Calculated properties

BeCdGe2P4 in I-4 / AFQMC on cohesion (with the RPA's size correction) / cohesive energy by AFQMC: 3.566 eV per atom / share of the cohesive energy that comes from correlation: 49 %
LaCo4B in P6/mmm, #191 / DFT (r2SCAN) / largest atomic moment: 1.93 μB / magnetisation: 0.64 T / size of the spin polarisation at Fermi level: 42 %; vs expt.: saturation moment per atom = 0.533 μB (CeCo4B type)
InAsTe3 in P21/m, #11 / r2SCAN+rVV10 / volume: 30 Å³/atom
Ba2MnO4 in I4/mmm, #139 / DFT (r2SCAN) / energy of formation: -2.7 eV/atom
alpha-Si3N4, (3-1-21) face / DFT (r2SCAN) (remark: may be polar) / surface energy: 3.0 J/m2; vs expt.: Si3N4 (phase not stated): mean surface energy = 1.8 J/m² (clean powder)
FeMo3S4 in P-1, #2 / DFT (r2SCAN) / energy of formation: -0.7 eV/atom
Fe4CoGa in P3m1, #156 / DFT (r2SCAN) / density: 8.15 g/cm³ / energy above competing phases: 47 meV/atom / cohesive energy: 4.48 eV/atom / states at Fermi level: 0.55 per eV per atom
SrPt2B in P6222, #180, (10-12) face / DFT (r2SCAN) / work function: 3.4 eV
MnSn2 in I4/mcm, #140, (211) face / DFT (r2SCAN) / surface energy: 0.8 J/m2
GaZr3N2 in P63/mmc, #194 / DFT (r2SCAN) / density: 6.99 g/cm³ / energy above competing phases: 65 meV/atom / cohesive energy: 6.39 eV/atom / states at Fermi level: 0.46 per eV per atom
Si2BP in I212121, (121) surface / DFT (r2SCAN) / surface energy: 1.6 J/m2
CaFeO3 in Pnma / r2SCAN+DMFT at 600 K, paramagnetic / paramagnet's gap by DMFT: 0.0 eV
FeBi2 in I4/mcm, (100) surface / DFT (r2SCAN) / work function: 4.2 eV
Ta3Nb2B6 in Cmmm, #65, (101) face / DFT (r2SCAN) / work function: 4.2 eV
ZnNi9O10 in P-1, #2 / hybrid DFT (HSE06) / largest atomic moment: 1.69 μB / magnetisation: 0.13 T / lead of parallel spins over the best other order: -94 meV per magnetic atom
SrPbMnS4 in Fdd2, #43 / r2SCAN+U / largest atomic moment: 4.29 μB / magnetisation: 0.00 T / lead of parallel spins over the best other order: -10 meV per magnetic atom
Mn7Fe in Fm-3m, (110) surface / DFT (r2SCAN) / surface energy: 1.9 J/m2
Hf2ZnB2 in P-6m2, #187 / DFT (r2SCAN) / volume: 14 Å³/atom
ScIr2O6 in P-31m / DFT (r2SCAN) / volume: 11 Å³/atom
chalcopyrite CdSnAs2 in I-42d, #122, (110) face / DFT (r2SCAN) / ionization energy: 5.2 eV
RuO3 in P6322, #182 / r2SCAN+rVV10 / calculated band gap: 0.0 eV
MgCd2ZnTe4 in I-4, #82 / HSE06+D3 / calculated band gap: 2.3 eV
CaTh3As4 in Pm-3m, #221 / DFT (r2SCAN) / net moment: 0.0 μB/atom
NbSi in Cmcm, #63 / DFT (r2SCAN) / volume: 15 Å³/atom